First-principles data

Within PBEsol, rhombohedral OsPbF₆ [#148] is found to have an electronic DOS in a window of about ±0.2 eV centered on the Fermi energy of 0.886 states/eV per atom and a spin polarisation of the electronic states near the Fermi level of -100 %.
Experimentally, unstrained Au (Fm-3m) has a plasma energy of 9.1 eV (Drude model parameter), a plasma energy of 9 eV and a plasma energy of 8.7 eV. Within r2SCAN, fcc gold ([001] axis strained uniaxially by +3%) is found to have an electronic DOS in a window of about ±0.2 eV centered on the Fermi energy of 0.271 states/eV per atom, a ⟨vF⟩ of 14.27 10⁵ m/s, a polarization-averaged intraband plasma energy of 9.130 eV, a ħω_p,ab of 9.128 eV, an unscreened plasma frequency along c of 9.134 eV and a bulk resistivity × MFP, directional mean of 8.534 10⁻¹⁶ Ω m².
hexagonal ZnTi₆Sb₂ [#189] was studied in PBEsol, where its electronic DOS in a window of about ±0.2 eV centered on the Fermi energy equals 0.706 states/eV per atom, its GH equals 64.01 GPa, its Young's modulus E in the Hill approximation equals 164.1 GPa, its C11 equals 219.9 GPa, its C12 equals 94.77 GPa and its C13 equals 87.35 GPa.
tetragonal Rh₂NiTi₃ [#123] (constrained to the Ti₃IrRh₂ lattice) was studied in LDA, where its electronic DOS in a window of about ±0.2 eV centered on the Fermi energy equals 1.388 states/eV per atom.
orthorhombic IrTiGeSi [#65] (constrained to the RuIrGeSi lattice) was studied in PBEsol, where its electronic DOS in a window of about ±0.2 eV centered on the Fermi energy equals 0.688 states/eV per atom.
tetragonal RhVNb₂ [#123] (+1.5% (001) biaxial strain) was studied in revTPSS, where its electronic DOS in a window of about ±0.2 eV centered on the Fermi energy equals 0.900 states/eV per atom, its ⟨vF⟩ equals 2.984 10⁵ m/s, its E_strained − E_unstrained equals 6.584 meV per atom and its half-trace of the in-plane stress tensor (compression negative) equals 4.575 GPa.
AgSn2 [Fm-3m] was studied in LDA (remark: doubtful), where its electronic DOS in a window of about ±0.2 eV centered on the Fermi energy equals 0.511 states/eV per atom and its ⟨vF⟩ equals 10.52 10⁵ m/s.
tetragonal Sc₂Sb [#129] was studied in r2SCAN, where its electronic DOS in a window of about ±0.2 eV centered on the Fermi energy equals 0.863 states/eV per atom, its polarization-averaged intraband plasma energy equals 2.800 eV, its ħω_p,ab equals 3.315 eV, its unscreened plasma frequency along c equals 1.244 eV, its bulk resistivity × MFP, directional mean equals 19.30 10⁻¹⁶ Ω m² and its product of resistivity and electron mean free path in the ab plane equals 13.89 10⁻¹⁶ Ω m².
Within HSEsol, trigonal Pd₃Mg₂Sb [#164] (+1.2% (0001) biaxial strain) is found to have an electronic DOS in a window of about ±0.2 eV centered on the Fermi energy of 0.296 states/eV per atom and a half-trace of the in-plane stress tensor (compression negative) of 2.578 GPa.
tetragonal ZnAuPd [#107] was studied in HSE06, where its electronic DOS in a window of about ±0.2 eV centered on the Fermi energy equals 0.277 states/eV per atom and its ⟨vF⟩ equals 9.929 10⁵ m/s.
Within r2SCAN+rVV10, rhombohedral Al₄Pt₃Co [#146] is found to have an electronic DOS in a window of about ±0.2 eV centered on the Fermi energy of 0.581 states/eV per atom.
Within r2SCAN, orthorhombic Ni₂RhCa₂ [#71] is found to have an electronic DOS in a window of about ±0.2 eV centered on the Fermi energy of 0.565 states/eV per atom, a polarization-averaged intraband plasma energy of 3.485 eV and a bulk resistivity × MFP, directional mean of 20.48 10⁻¹⁶ Ω m².
Within PBEsol, SrYAl4 [F-43m] is found to have an electronic DOS in a window of about ±0.2 eV centered on the Fermi energy of 0.573 states/eV per atom, a GH of 50.70 GPa, a Young's modulus E in the Hill approximation of 121.5 GPa, a C11 of 136.7 GPa, a C12 of 32.19 GPa and a C44 of 49.69 GPa.
Within r2SCAN+D3(BJ), Sc2GaP [Cmcm] (+1% biaxial strain in the (001) plane) is found to have an electronic DOS in a window of about ±0.2 eV centered on the Fermi energy of 0.479 states/eV per atom.
Within HSE06, tetragonal CuLa₃N [#123] (remark: doubtful) is found to have an electronic DOS in a window of about ±0.2 eV centered on the Fermi energy of 0.679 states/eV per atom.
cubic InNi₂Ti [#225] was studied in LDA, where its electronic DOS in a window of about ±0.2 eV centered on the Fermi energy equals 0.879 states/eV per atom and its ⟨vF⟩ equals 2.894 10⁵ m/s.
Ta3Ru [Immm] was studied in r2SCAN+D3(BJ)+SOC, where its electronic DOS in a window of about ±0.2 eV centered on the Fermi energy equals 0.481 states/eV per atom and its ⟨vF⟩ equals 5.188 10⁵ m/s.
WMo2 [P-1] (-3% biaxial strain in the (010) plane) was studied in LDA, where its electronic DOS in a window of about ±0.2 eV centered on the Fermi energy equals 0.587 states/eV per atom.
trigonal AgMgNaF₆ [#149] was studied in SCAN (remark: doubtful: a missing or small moment may come from starting with too little spin, or none), where its electronic DOS in a window of about ±0.2 eV centered on the Fermi energy equals 1.109 states/eV per atom.
Within PBEsol, orthorhombic Mg₂Sc [#63] is found to have an electronic DOS in a window of about ±0.2 eV centered on the Fermi energy of 0.816 states/eV per atom.
Within BEEF-vdW, hexagonal SnCuSr [#194] (constrained to the SrCuGe lattice) is found to have an electronic DOS in a window of about ±0.2 eV centered on the Fermi energy of 0.719 states/eV per atom.
Within rev-vdW-DF2, AuBiTe2 [R-3m] is found to have an electronic DOS in a window of about ±0.2 eV centered on the Fermi energy of 0.401 states/eV per atom, a ⟨vF⟩ of 8.152 10⁵ m/s, a GH of 17.68 GPa, a Young's modulus E in the Hill approximation of 48.25 GPa, a C11 of 79.40 GPa and a C12 of 47.50 GPa.
orthorhombic MgRh₅ [#65] was studied in LDA, where its electronic DOS in a window of about ±0.2 eV centered on the Fermi energy equals 1.184 states/eV per atom.
orthorhombic V₂HfSi₆ [#21] was studied in PBEsol, where its electronic DOS in a window of about ±0.2 eV centered on the Fermi energy equals 0.305 states/eV per atom, its GH equals 134.1 GPa, its Young's modulus E in the Hill approximation equals 318.2 GPa, its Poisson's ratio (Voigt–Reuss–Hill average) equals 0.186, its speed of sound (longitudinal, polycrystalline) equals 7.553 km/s and its polycrystalline transverse sound velocity equals 4.689 km/s.
FeIr7 [Fm-3m] was studied in vdW-DF2 (remark: not the ground state; doubtful), where its electronic DOS in a window of about ±0.2 eV centered on the Fermi energy equals 0.997 states/eV per atom.
β-AuSe [C2/m] was studied in rev-vdW-DF2, where its electronic DOS in a window of about ±0.2 eV centered on the Fermi energy equals 0.085 states/eV per atom.
orthorhombic Ni₂Sr₂Si₅Ge [#38] was studied in BEEF-vdW, where its electronic DOS in a window of about ±0.2 eV centered on the Fermi energy equals 0.332 states/eV per atom.
Sc2Si [P4/nmm] was studied in HSE06, where its electronic DOS in a window of about ±0.2 eV centered on the Fermi energy equals 0.366 states/eV per atom.
Within PBEsol, tetragonal ZnSb₂ [#98] (constrained to the CdSb₂ lattice) is found to have an electronic DOS in a window of about ±0.2 eV centered on the Fermi energy of 0.192 states/eV per atom.
Within optB88-vdW, monoclinic In₃MgBa₂ [#8] (under 2 GPa pressure) is found to have an electronic DOS in a window of about ±0.2 eV centered on the Fermi energy of 0.572 states/eV per atom.
trigonal SnPd₂Au [#156] (constrained to the AuAg₂Sn lattice) was studied in HSE06, where its electronic DOS in a window of about ±0.2 eV centered on the Fermi energy equals 0.405 states/eV per atom and its ⟨vF⟩ equals 6.092 10⁵ m/s.
tetragonal Ag₅ScSi [#123] (constrained to the ScPt₅Si lattice) was studied in r2SCAN+SOC, where its electronic DOS in a window of about ±0.2 eV centered on the Fermi energy equals 0.519 states/eV per atom.